| formula | symmetry | theory | average electron effective mass [mₑ] |
|---|---|---|---|
| ullmannite-type IrSbSe | P2₁3, No. 198 | r²SCAN | 1.10 |
| BaCaVO(PO4)2 | P21/c | r2SCAN+U | 27.00 |
| SnF3 | Fm-3m | r²SCAN | 0.52 |
| monoclinic antimony monohydride (SbH) | C2/m, No. 12 | r2SCAN+rVV10 | 0.34 |
| LiEuGaF6 | P-31c | r²SCAN | 0.56 |
| monoclinic C₁₂H₁₂Br₂MnN₄O₂ | C2/c, No. 15 | r2SCAN+rVV10 | 15.00 |
| K3TiS3 | C2/m | r2SCAN+rVV10 | 1.50 |
| triclinic C₆H₂₄Ba₂N₂NiO₂₄ | P-1, No. 2 | r2SCAN+U+rVV10 | 42.00 |
| trigonal MgAlIO₆ | P-31c, No. 163 | r²SCAN | 0.61 |
| monoclinic Ca₂WO₅ | P2₁/c, No. 14 | r²SCAN | 2.90 |
| tetragonal ordered Cs₀.₅Rb₀.₅SeH | I4/m, No. 87 | r2SCAN+rVV10 | 0.42 |
| Cs2NaTmBr6 | Fm-3m | r2SCAN+rVV10 | 1.40 |